Simulation summary

1. Cs₂Pa₂USe₆ (C2/m): r²SCAN+rVV10 product of resistivity and electron mean free path along the least favourable axis 586 ×10⁻¹⁶ Ω m², transport spin polarisation 100 %
2. Li₂IrO₄ (C2/m): DFT-r2SCAN density of states at the Fermi level 0.21 per eV per atom
3. Nb₂Ir₂GaBi (I-42d): DFT-r2SCAN minimum niobium–iridium bond distance d_min 2.57 angstrom, minimum iridium–gallium bond distance d_min 2.62 angstrom, minimum iridium–bismuth bond distance d_min 2.72 angstrom
4. Sr₂Au₂In (P4/mbm): DFT-r2SCAN density of states at the Fermi level 0.60 per eV per atom
5. TiV3Al2C2 (P3m1): DFT-r2SCAN real dielectric function ε1(633 nm) 6.0, dielectric loss factor ε″ at 633 nm wavelength 16
6. SnI2 (C2/m): r²SCAN+rVV10 stiffness coefficient c11 24.8 GPa, stiffness coefficient c12 13.9 GPa, stiffness coefficient c13 14.6 GPa, stiffness coefficient c22 35.5 GPa, stiffness coefficient c23 14.6 GPa, stiffness coefficient c33 24.0 GPa
7. SrCoAl₆ (P4/mmm): DFT-r2SCAN CIE 1976 lightness 78, CIELAB red-green coordinate a* -2, yellowness (b*) 1, C* (CIELAB color) 2
8. HfZrCS (P-3m1): DFT-r2SCAN mean atoms-in-molecules (AIM) charge on Hf 1.88 e, mean atoms-in-molecules (AIM) charge on Zr 1.79 e, mean atoms-in-molecules (AIM) charge on C -2.25 e, mean atoms-in-molecules (AIM) charge on S -1.42 e
9. PbGeS₃ (P2₁/c): DFT-HSE06 computed energy gap 2.70 eV; vs measured: band gap 2.57 eV (monoclinic)
10. SrTiPt₂Al (I-4m2): DFT-r2SCAN Sr 4d contribution to N(EF) in states per eV per Sr atom 0.79, Ti 3d contribution to N(EF) in states per eV per Ti atom 2.08, Pt 5d contribution to N(EF) in states per eV per Pt atom 0.32, Al 3p contribution to N(EF) in states per eV per Al atom 0.86
11. La3Mg4Ge4 (Immm): DFT-r2SCAN density of states at the Fermi level 0.42 per eV per atom
12. La₄NiIr₃ (Pmm2): DFT-r2SCAN shear modulus of elasticity 21.6 GPa, Young's modulus 59.4 GPa, Poisson ratio (ν) 0.38, density 10.4 g/cm^3, bulk modulus of elasticity 79.5 GPa, universal anisotropy 0.47